Calculations on tungsten monocarbide (WC) [P$\bar{6}$m2, hexagonal] (WC-type structure, in tension along [10-11], other stresses relaxed) with r²SCAN yield a d(W–C) of the most stretched bond at tensile strain ε = 0% of 2.199 Å, a d(W–C) of the most stretched bond at tensile strain ε = 1% of 2.218 Å, a d(W–C) of the most stretched bond at tensile strain ε = 2.5% of 2.248 Å, a d(W–C) of the most stretched bond at tensile strain ε = 5% of 2.305 Å, a d(W–C) of the most stretched bond at tensile strain ε = 7.5% of 2.369 Å and a d(W–C) of the most stretched bond at tensile strain ε = 10% of 2.454 Å.
Calculations on the transition state for gas-phase ligand exchange between Ti(CH$_3$)$_2$Cl$_2$ and Al(CH$_3$)$_3$ to give Ti(CH$_3$)$_3$Cl and Al(CH$_3$)$_2$Cl (singlet path, step 1 of 2) with ωB97X-D3(BJ) yield a Ti-Cl bond length (bond that breaks during the reaction) of 2.26 Å, a MBO of the Ti–Cl bond that breaks in the reaction of 0.85, an Al-C bond length (bond that breaks during the reaction) of 1.98 Å, a MBO of the Al–C bond that breaks in the reaction of 0.98, a r_Ti–C (bond formed during the reaction) of 3.38 Å and a Ti-C MBO (bond formed on reaction) of 0.05.
With harmonic transition-state theory on RPBE//rev-vdW-DF2, we obtain for Al(iPr-amd)(CH$_3$)* → Al(CH$_3$)* + iPr-amd* over Al-terminated NiAl(100) (iPr-amd: N,N'-diisopropylacetamidinate) (remark: DFT didn't follow the whole path) a log10 k$_{fwd}$ (s⁻¹) at 200 °C of 4.1, a log10 k$_{fwd}$ (s⁻¹) at 300 °C of 5.6, a log10 k$_{fwd}$ (s⁻¹) at 400 °C of 6.7 and a 300 °C reverse rate constant per site at unit coverages, log10(k/s⁻¹) of -6.8.
Calculations on gallium(III) antimonide (GaSb) [F$\bar{4}$3m, cubic] (in biaxial tension in (111), equal strains in the plane, free along its normal) with GGA-PBEsol yield a mean in-plane true stress σ$_∥$ (biaxial ε = 0.8%) of 0.91 GPa, a mean in-plane true stress σ$_∥$ (biaxial ε = 2%) of 2.15 GPa, a mean in-plane true stress σ$_∥$ (biaxial ε = 4%) of 3.92 GPa, a mean in-plane true stress σ$_∥$ (biaxial ε = 6%) of 5.33 GPa, a mean in-plane true stress σ$_∥$ (biaxial ε = 8%) of 6.46 GPa and a mean in-plane true stress σ$_∥$ (biaxial ε = 10%) of 7.37 GPa.
Calculations on the reaction Ni(tmeda)Cl2* + SiCl3* → Ni(tmeda)Cl* + SiCl4* on Ni/Si-terminated NiSi(010) (axes b < a < c) (tmeda: tetramethylethylenediamine) with r²SCAN+rVV10//rev-vdW-DF2 (remark: this method puts whole depositions too far uphill) yield a reaction energy with each species adsorbed separately of 0.64 eV.
Calculations on a surface Y atom (bonded to 6 O, and to Cl of the adsorbate; 1.4 Å below the adsorbate-free surface's top heavy atom) beside the adsorbed product of the step O-H* + TiCl4 → O-TiCl3* + HCl on hydroxylated bixbyite Y2O3(111), with 3.1 bridging OH per nm² (coverage 0.52 per nm²) with HSE06 ΔSCF on r²SCAN+rVV10 geometries (remark: its lab check passed, but had no case like this; the product may have lower forms; less sure for a transition metal in a compound) yield a binding energy offset of the yttrium 3d5/2 photoemission peak from the substrate's own peak of 0.67 eV.
With rev-vdW-DF2, we obtain for CH$_3$NCH$_2$ adsorbed on Si-terminated NbSi$_2$(10$\bar{1}$2) precovered with 5.9 N per nm² (1.53 nm² cell) (remark: the surface itself rearranges; the layer rearranges into a lower form than its reference) a smallest bond length between C of the adsorbate and Si of the surface of 1.92 Å, a smallest bond length between N of the adsorbate and Si of the surface of 1.75 Å, a smallest bond length between N of the adsorbate and Nb of the surface of 2.65 Å, an internal C-H bond length of the adsorbate of 1.10 Å and a longest C–N bond in the adsorbed species of 1.50 Å.
Calculations on a Hf vacancy next to Si substituting for Hf (V$_{\mathrm{Hf}}$–Si$_{\mathrm{Hf}}$) in ferroelectric orthorhombic hafnium dioxide (charge -4, C1 symmetry, local vibrational mode: the 2nd highest of 3, mainly a stretch of O-Si) with r²SCAN (remark: its lab check passed, but had no case like this) yield a harmonic frequency ω of 869 cm-1, a harmonic frequency with the defect's ²⁸Si replaced by ³⁰Si of 860 cm-1 and a ¹⁸O-labelled mode wavenumber in the harmonic approximation (label replacing one ¹⁶O at 1.65 Å from the Si of the defect) of 849 cm-1.